DFT-HSE06 run on OsIn3 (space group #136) finished: second-order elastic constant C33 = 143.7 GPa, second-order elastic constant C44 = 76.95 GPa, Poisson's ratio from the Hill-averaged bulk and shear moduli = 0.253, speed of sound (longitudinal, polycrystalline) = 4.422 km s⁻¹, transverse wave speed c_T in a polycrystalline solid = 2.544 km s⁻¹, Debye temperature from elastic constants = 297.5 K
DFT-PBEsol run on Pt2NiRu5 (space group I4/mmm) finished: second-order elastic constant C33 = 457.6 GPa, second-order elastic constant C44 = 207.1 GPa, Poisson's ratio from the Hill-averaged bulk and shear moduli = 0.275, speed of sound (longitudinal, polycrystalline) = 6.033 km s⁻¹, transverse wave speed c_T in a polycrystalline solid = 3.359 km s⁻¹, Debye temperature from elastic constants = 468.6 K
DFT-HSE06 run on Sc2GeN (space group #194) finished: second-order elastic constant C33 = 268.5 GPa, second-order elastic constant C44 = 95.36 GPa, Poisson's ratio from the Hill-averaged bulk and shear moduli = 0.219, speed of sound (longitudinal, polycrystalline) = 7.292 km s⁻¹, transverse wave speed c_T in a polycrystalline solid = 4.372 km s⁻¹, Debye temperature from elastic constants = 580.7 K
DFT-r2SCAN run on SnPb2Si (space group #160) finished: second-order elastic constant C33 = 73.20 GPa, second-order elastic constant C44 = 18.33 GPa, ω_max(Γ) of the simulation cell = 281.7 cm^-1, Poisson's ratio from the Hill-averaged bulk and shear moduli = 0.284, speed of sound (longitudinal, polycrystalline) = 3.119 km s⁻¹, transverse wave speed c_T in a polycrystalline solid = 1.713 km s⁻¹
DFT-HSE06 run on ZrAu5Sb (space group #123) finished: second-order elastic constant C33 = 148.5 GPa, second-order elastic constant C44 = 33.71 GPa, Poisson's ratio from the Hill-averaged bulk and shear moduli = 0.407, speed of sound (longitudinal, polycrystalline) = 3.104 km s⁻¹, transverse wave speed c_T in a polycrystalline solid = 1.226 km s⁻¹, Debye temperature from elastic constants = 151.1 K
DFT-PBEsol run on NiZnGa (space group #131) finished: second-order elastic constant C33 = 258.3 GPa, second-order elastic constant C44 = 58.36 GPa, direction-averaged Drude plasma frequency = 6.412 eV, ab-plane unscreened plasma frequency = 6.846 eV, Drude plasma energy ħω_p along the c axis = 5.439 eV, bulk resistivity × MFP, directional mean = 9.973 10⁻¹⁶ Ω m²
DFT-PBEsol run on SrPdCuGe2 (space group I-4m2) finished: second-order elastic constant C33 = 132.0 GPa, second-order elastic constant C44 = 35.53 GPa, direction-averaged Drude plasma frequency = 5.457 eV, ab-plane unscreened plasma frequency = 5.103 eV, Drude plasma energy ħω_p along the c axis = 6.103 eV, bulk resistivity × MFP, directional mean = 11.88 10⁻¹⁶ Ω m²
DFT-PBEsol run on CaZrO3 (space group #148) finished: second-order elastic constant C33 = 172.0 GPa, second-order elastic constant C44 = 55.91 GPa, Poisson's ratio from the Hill-averaged bulk and shear moduli = 0.306, speed of sound (longitudinal, polycrystalline) = 6.987 km s⁻¹, transverse wave speed c_T in a polycrystalline solid = 3.695 km s⁻¹, Debye temperature from elastic constants = 517.1 K
DFT (LDA) run on GaSiSb (space group #164) finished: second-order elastic constant C33 = 142.9 GPa, second-order elastic constant C44 = 36.31 GPa, Poisson's ratio from the Hill-averaged bulk and shear moduli = 0.251, empirically estimated Vickers hardness = 5.803 GPa, speed of sound (longitudinal, polycrystalline) = 4.863 km s⁻¹, transverse wave speed c_T in a polycrystalline solid = 2.806 km s⁻¹
DFT-PBEsol run on NbCoGe (space group #129) finished: second-order elastic constant C33 = 392.1 GPa, second-order elastic constant C44 = 79.27 GPa, Poisson's ratio from the Hill-averaged bulk and shear moduli = 0.298, speed of sound (longitudinal, polycrystalline) = 6.203 km s⁻¹, transverse wave speed c_T in a polycrystalline solid = 3.327 km s⁻¹, Debye temperature from elastic constants = 460.0 K
DFT-PBEsol run on CaCuNiP2 (space group #119) finished: second-order elastic constant C33 = 221.4 GPa, second-order elastic constant C44 = 92.39 GPa, direction-averaged Drude plasma frequency = 4.327 eV, ab-plane unscreened plasma frequency = 4.289 eV, Drude plasma energy ħω_p along the c axis = 4.403 eV, bulk resistivity × MFP, directional mean = 16.91 10⁻¹⁶ Ω m²
DFT-r2SCAN run on GaB2NAs2 (space group #156) finished: second-order elastic constant C33 = 357.8 GPa, second-order elastic constant C44 = 94.33 GPa, Poisson's ratio from the Hill-averaged bulk and shear moduli = 0.182, speed of sound (longitudinal, polycrystalline) = 7.498 km s⁻¹, transverse wave speed c_T in a polycrystalline solid = 4.674 km s⁻¹, Debye temperature from elastic constants = 649.9 K
SOGGA run on CaAl2Se4 (space group #82) (remark: doubtful: it relaxed to a cell whose proportions differ from the given one's by over 8%) finished: second-order elastic constant C33 = 31.66 GPa, second-order elastic constant C44 = 16.77 GPa, Poisson's ratio from the Hill-averaged bulk and shear moduli = 0.268, speed of sound (longitudinal, polycrystalline) = 3.713 km s⁻¹, transverse wave speed c_T in a polycrystalline solid = 2.090 km s⁻¹, Debye temperature from elastic constants = 237.7 K
DFT-PBEsol run on HfZr2NbN4 (space group #156) finished: second-order elastic constant C33 = 549.4 GPa, second-order elastic constant C44 = 131.9 GPa, Poisson's ratio from the Hill-averaged bulk and shear moduli = 0.261, speed of sound (longitudinal, polycrystalline) = 7.309 km s⁻¹, transverse wave speed c_T in a polycrystalline solid = 4.154 km s⁻¹, Debye temperature from elastic constants = 612.2 K
DFT-HSE06 run on HfRuNiSi2 (space group I-4m2) finished: second-order elastic constant C33 = 367.4 GPa, second-order elastic constant C44 = 102.4 GPa, Poisson's ratio from the Hill-averaged bulk and shear moduli = 0.279, speed of sound (longitudinal, polycrystalline) = 6.143 km s⁻¹, transverse wave speed c_T in a polycrystalline solid = 3.403 km s⁻¹, Debye temperature from elastic constants = 466.2 K
DFT-PBEsol run on PtRh5 (space group #189) finished: second-order elastic constant C33 = 461.9 GPa, second-order elastic constant C44 = 79.76 GPa, direction-averaged Drude plasma frequency = 7.684 eV, ab-plane unscreened plasma frequency = 7.186 eV, Drude plasma energy ħω_p along the c axis = 8.593 eV, bulk resistivity × MFP, directional mean = 3.826 10⁻¹⁶ Ω m²
DFT-PBEsol run on Y3Au2In (space group P4/mmm) finished: second-order elastic constant C33 = 107.5 GPa, second-order elastic constant C44 = 41.91 GPa, Poisson's ratio from the Hill-averaged bulk and shear moduli = 0.325, speed of sound (longitudinal, polycrystalline) = 3.684 km s⁻¹, transverse wave speed c_T in a polycrystalline solid = 1.877 km s⁻¹, Debye temperature from elastic constants = 218.8 K
DFT-PBEsol run on In2CO (space group #166) finished: second-order elastic constant C33 = 243.4 GPa, second-order elastic constant C44 = 30.45 GPa, Poisson's ratio from the Hill-averaged bulk and shear moduli = 0.352, speed of sound (longitudinal, polycrystalline) = 5.080 km s⁻¹, transverse wave speed c_T in a polycrystalline solid = 2.426 km s⁻¹, Debye temperature from elastic constants = 331.8 K
DFT-PBEsol run on Ta2TiVN4 (space group P4mm) finished: second-order elastic constant C33 = 449.1 GPa, second-order elastic constant C44 = 105.4 GPa, Poisson's ratio from the Hill-averaged bulk and shear moduli = 0.302, speed of sound (longitudinal, polycrystalline) = 6.882 km s⁻¹, transverse wave speed c_T in a polycrystalline solid = 3.664 km s⁻¹, Debye temperature from elastic constants = 569.5 K
DFT-PBEsol run on Ti5MoAl2C4 (space group #164) finished: second-order elastic constant C33 = 312.3 GPa, second-order elastic constant C44 = 138.8 GPa, Poisson's ratio from the Hill-averaged bulk and shear moduli = 0.190, speed of sound (longitudinal, polycrystalline) = 8.576 km s⁻¹, transverse wave speed c_T in a polycrystalline solid = 5.305 km s⁻¹, Debye temperature from elastic constants = 753.0 K
DFT-PBEsol run on TaNiSi4 (space group #166) finished: second-order elastic constant C33 = 337.6 GPa, second-order elastic constant C44 = 101.1 GPa, direction-averaged Drude plasma frequency = 4.846 eV, bulk resistivity × MFP, directional mean = 11.90 10⁻¹⁶ Ω m², ρλ perpendicular to the c-axis = 12.85 10⁻¹⁶ Ω m², Poisson's ratio from the Hill-averaged bulk and shear moduli = 0.303
DFT-PBEsol run on RuCuIn (space group #129) finished: second-order elastic constant C33 = 186.9 GPa, second-order elastic constant C44 = 77.45 GPa, Poisson's ratio from the Hill-averaged bulk and shear moduli = 0.322, speed of sound (longitudinal, polycrystalline) = 4.881 km s⁻¹, transverse wave speed c_T in a polycrystalline solid = 2.502 km s⁻¹, Debye temperature from elastic constants = 339.4 K
DFT-PBEsol run on LaTi2NiPd (space group I4mm) finished: second-order elastic constant C33 = 129.0 GPa, second-order elastic constant C44 = 28.75 GPa, Poisson's ratio from the Hill-averaged bulk and shear moduli = 0.358, speed of sound (longitudinal, polycrystalline) = 4.655 km s⁻¹, transverse wave speed c_T in a polycrystalline solid = 2.190 km s⁻¹, Debye temperature from elastic constants = 275.7 K
DFT-PBEsol run on CoNiCuGa2 (space group #156) finished: second-order elastic constant C33 = 303.3 GPa, second-order elastic constant C44 = 43.08 GPa, Poisson's ratio from the Hill-averaged bulk and shear moduli = 0.340, speed of sound (longitudinal, polycrystalline) = 5.268 km s⁻¹, transverse wave speed c_T in a polycrystalline solid = 2.593 km s⁻¹, Debye temperature from elastic constants = 369.2 K
DFT-PBEsol run on MgHgSiGeP4 (space group #82) finished: second-order elastic constant C33 = 99.46 GPa, second-order elastic constant C44 = 47.35 GPa, ω_max(Γ) of the simulation cell = 466.2 cm^-1, ΔH_mix relative to MgHgSi2P4 (I-4) and MgHgGe2P4 (I-4) = -0.143 meV atom⁻¹, Poisson's ratio from the Hill-averaged bulk and shear moduli = 0.298, speed of sound (longitudinal, polycrystalline) = 5.316 km s⁻¹
DFT-PBEsol run on SrCa2CuN (space group P4/mmm) finished: second-order elastic constant C33 = 87.53 GPa, second-order elastic constant C44 = 22.38 GPa, direction-averaged Drude plasma frequency = 3.219 eV, ab-plane unscreened plasma frequency = 3.226 eV, Drude plasma energy ħω_p along the c axis = 3.206 eV, bulk resistivity × MFP, directional mean = 21.66 10⁻¹⁶ Ω m²
DFT-PBEsol run on SrInGaSnO6 (space group #146) finished: second-order elastic constant C33 = 210.8 GPa, second-order elastic constant C44 = 51.06 GPa, Poisson's ratio from the Hill-averaged bulk and shear moduli = 0.328, speed of sound (longitudinal, polycrystalline) = 5.842 km s⁻¹, transverse wave speed c_T in a polycrystalline solid = 2.954 km s⁻¹, Debye temperature from elastic constants = 423.9 K
DFT-PBEsol run on NaLa2C3O9F (space group #187) finished: second-order elastic constant C33 = 156.2 GPa, second-order elastic constant C44 = 23.92 GPa, Poisson's ratio from the Hill-averaged bulk and shear moduli = 0.328, speed of sound (longitudinal, polycrystalline) = 5.828 km s⁻¹, transverse wave speed c_T in a polycrystalline solid = 2.947 km s⁻¹, Debye temperature from elastic constants = 429.6 K
DFT-PBEsol run on LaAuGa6 (space group #123) finished: second-order elastic constant C33 = 139.9 GPa, second-order elastic constant C44 = 48.90 GPa, Poisson's ratio from the Hill-averaged bulk and shear moduli = 0.302, speed of sound (longitudinal, polycrystalline) = 4.080 km s⁻¹, transverse wave speed c_T in a polycrystalline solid = 2.172 km s⁻¹, Debye temperature from elastic constants = 269.4 K
DFT-PBEsol run on Ta2V3Nb (space group #166) finished: second-order elastic constant C33 = 292.6 GPa, second-order elastic constant C44 = 56.82 GPa, direction-averaged Drude plasma frequency = 3.542 eV, ab-plane unscreened plasma frequency = 3.293 eV, Drude plasma energy ħω_p along the c axis = 3.994 eV, bulk resistivity × MFP, directional mean = 10.87 10⁻¹⁶ Ω m²
DFT-PBEsol run on Rb2SrSnTe4 (space group #121) finished: second-order elastic constant C33 = 42.88 GPa, second-order elastic constant C44 = 2.47 GPa, Poisson's ratio from the Hill-averaged bulk and shear moduli = 0.361
DFT-PBEsol run on RbClF (space group #139) finished: second-order elastic constant C33 = 60.59 GPa, second-order elastic constant C44 = 4.56 GPa, Poisson's ratio from the Hill-averaged bulk and shear moduli = 0.316, speed of sound (longitudinal, polycrystalline) = 3.260 km s⁻¹, transverse wave speed c_T in a polycrystalline solid = 1.691 km s⁻¹, Debye temperature from elastic constants = 194.6 K